First-principles data

SmMoO4Cl in C2/m; DFT-r2SCAN; elastic constant C44: 11.9 GPa; elastic constant C55: 32.0 GPa; elastic constant C66: 5.1 GPa; elastic constant C15: 9.8 GPa; elastic constant C25: -4.3 GPa; elastic constant C35: -4.9 GPa